Computed values

LaY2Mn4Sn4 (Immm) / DFT (PBEsol) / energy of mixing from La3Mn4Sn4 and Y3Mn4Sn4 in the Immm structure: -6.181 meV/atom / Poisson's ratio (Hill average): 0.261 / longitudinal speed of sound in a polycrystal: 4.198 km/s / transverse speed of sound in a polycrystal: 2.386 km/s / elastic Debye temperature: 284.2 K